First-principles data

- TiN (space group Fm-3m), open step edge running parallel to [11-2] on N-terminated (111) terraces, unreconstructed, step height one layer, (7 11 9) vicinal with 13.4 Å terraces, runner-up edge termination by PBEsol energy (chemical potentials midway between pure-element limits), minimum-coordination atom N with 2 neighbours, stoichiometric step: GGA-PBEsol (remark: such dipoles came out smaller than the few measured ones) step dipole moment per period (positive if it lowers the work function) 0.771 D